Computed values

1. TaV₃Mn₂Os₂ [No. 107]: RPA@r2SCAN enthalpy of formation -0.28 eV per atom
2. wurtzite-kesterite Ag₂ZnSiS₄, Ge-on-Si substitution, 1 in 4: HSE06 hybrid DFT calculated widest DOS gap near the Fermi level EF 2.754 eV, calculated gap between the highest occupied and lowest unoccupied levels 2.754 eV; vs experimental value: undoped Ag2ZnSiS4 (Pc): optical gap 3.28 eV
3. MoNiCu2 [P4mm], (110) surface, 7.3 Å film: PET-OMat-S (machine-learned potential) surface energy 2.07 J/m2
4. (110)-oriented Ti₂MoPd surface [No. 225], 4.4 Å film: DFT (PBEsol) DOS near EF (about ±0.2 eV) 0.794 states/eV per atom